According to r2SCAN+rVV10, a freestanding HfO2 membrane with (101) faces and 8 cation layers, derived from the polar oIII polymorph (Pca2_1) (polar axis along c, 1 H2O adsorbed on each surface per 36 Å² cell) (remark: not checked against measurements; includes the effect of the field from its faces' net charge; it may have no barrier to the lower form; only metastable) has an excess stress per face along the cell's 5.01 Å edge (positive if tensile) of -2.90 N/m, an excess stress per face perpendicular to the cell's 5.01 Å edge (positive if tensile) of 1.79 N/m and a magnitude of the shear excess stress per face along the cell's 5.01 Å edge of 0.66 N/m.